[HSE06 hybrid DFT] AuAlS2 in No. 122 (remark: without LO-TO splitting): highest phonon wavenumber at q = 0 (without LO–TO splitting) = 445 cm-1